In-Ga-O in the amorphous phase (In:Ga at. ratio 1:2), Ga atom (neighbours O at 1.79, 1.82 and 1.91 Å; nearest metal Ga at 2.91 Å; 1.79 Å from the defect) with the most spin in its sphere at an O vacancy (charge +1; the missing O was bonded to 3 Ga; nearest metals Ga at 1.6 Å, Ga at 1.8 Å, Ga at 2.1 Å, In at 3.1 Å and Ga at 3.6 Å); HSE06 on r²SCAN geometries (remark: not checked against measurements; a learned potential made the glass; it may ionize in a larger cell; this method's Ga and In couplings were 30 to 70% too small in two measured radicals; the isotropic part lacks core polarization; this form is never the stable one in HSE06); Fermi contact term of the ⁶⁹Ga nucleus: 816 MHz; smallest-magnitude principal value of the ⁶⁹Ga hyperfine tensor: 771 MHz; intermediate-magnitude principal component of the gallium-69 hyperfine interaction: 773 MHz; gallium-69 principal hyperfine parameter A of largest magnitude: 903 MHz
a-InGaZnO4, O atom (neighbours Ga at 1.77 Å (which has 4 O), Ga at 1.82 Å (4 O); 3.6 Å from the defect) at an O vacancy with one H 2.1 Å away (charge -1; as H on metal; the missing O was bonded to 1 Ga and 2 Zn; the metals nearest to the vacant site are Zn at 1.4 Å, Ga at 1.6 Å, Zn at 2.8 Å, Zn at 3.4 Å and Zn at 3.6 Å); HSE06 ΔSCF on r²SCAN geometries (remark: not checked against measurements; a learned potential made the glass; metals trap two of the electrons, and in HSE06 such forms are almost never as stable as charge +1; without the cell's charged background, about 0.2 eV higher per unit of positive charge); core-electron binding energy shift ΔCEBE of O 1s from the O mean in the defect-free film: -0.20 eV